According to G₀W₀@r²SCAN (with r²SCAN's spin-orbit coupling added), NaBa3TaO6 (R-3c, no. 167) has a computed least direct gap by G0W0 with spin-orbit coupling of 5.41 eV and a computed excess of the least direct gap over the band gap by G0W0 with spin-orbit coupling of 0.00 eV.

At the G₀W₀@r²SCAN (with r²SCAN's spin-orbit coupling added) level, Ba3PdSb2 (Pnma, no. 62) shows a computed least direct gap by G0W0 with spin-orbit coupling of 0.75 eV and a computed excess of the least direct gap over the band gap by G0W0 with spin-orbit coupling of 0.03 eV.